2H-zinc selenide, Pd(Zn) defect, 1 in every 18 substituted | LMBJ | net μ_spin per cell: 2 Bohr magnetons | maximum spin magnetic moment on a single atom: 0.959 Bohr magnetons
Ga2AlN3 (P-4m2), C substituting for N (site 1 of 3), 1 in 24 | MS-PBEl (remark: doubtful) | net μ_spin per cell: 0.333 Bohr magnetons | maximum spin magnetic moment on a single atom: 0.095 Bohr magnetons
La2ZnCrO6 (R-3), Al substituting for Zn, 1 in 4 | DFT (PBEsol) | net μ_spin per cell: 9 Bohr magnetons | maximum spin magnetic moment on a single atom: 1.861 Bohr magnetons
ThFeH6 (R-3m, no. 166), U(Th) defect, 1 in every 4 substituted | r2SCAN+SOC (remark: doubtful: the moment doesn't fit the electron count, so bands are partly filled on this k-mesh) | net μ_spin per cell: 1.875 Bohr magnetons | maximum spin magnetic moment on a single atom: 1.981 Bohr magnetons | largest orbital moment magnitude on any atom: 1.535 Bohr magnetons
Li2InAlSe4 (I-42m, no. 121), neutral V(Li) defect, simulation box of 40 atoms | r2SCAN meta-GGA | net μ_spin per cell: 1 Bohr magnetons | maximum spin magnetic moment on a single atom: 0.118 Bohr magnetons
KRhO2 (R-3m, no. 166), N(O) defect, 7.14% N doping | DFT-LDA | net μ_spin per cell: 1 Bohr magnetons | maximum spin magnetic moment on a single atom: 0.290 Bohr magnetons
scheelite-type CaMoO4 (I41/a), Ru substituting for Mo, 1 in 4 | mBEEF | net μ_spin per cell: 2 Bohr magnetons | maximum spin magnetic moment on a single atom: 1.082 Bohr magnetons
KNa2SbCl6 (R3), Pb substituting for Na (site 1 of 2), 1 in 8 | DFT-LDA (remark: doubtful: the moment doesn't fit the electron count, so bands are partly filled on this k-mesh) | net μ_spin per cell: 0.804 Bohr magnetons | maximum spin magnetic moment on a single atom: 0.166 Bohr magnetons
stannite-type copper cadmium tin sulfide, Cr(Cd) defect, 1 in every 4 substituted | WC | net μ_spin per cell: 3.926 Bohr magnetons | maximum spin magnetic moment on a single atom: 3.256 Bohr magnetons
PtAgO2 (P2/m), Pd substituting for Ag (site 2 of 2), 1 in 6 | AM05 | net μ_spin per cell: 0.955 Bohr magnetons | maximum spin magnetic moment on a single atom: 0.503 Bohr magnetons
Cs3MnCl5 (I4/mcm, no. 140), neutral Cl(i) defect, simulation box of 36 atoms | r2SCAN meta-GGA | net μ_spin per cell: 19 Bohr magnetons | maximum spin magnetic moment on a single atom: 4.377 Bohr magnetons
wurtz-kesterite Li2CoSnS4, Ni(Li) defect (site 2 of 2), 1 in every 8 substituted | N12 | net μ_spin per cell: 13 Bohr magnetons | maximum spin magnetic moment on a single atom: 2.177 Bohr magnetons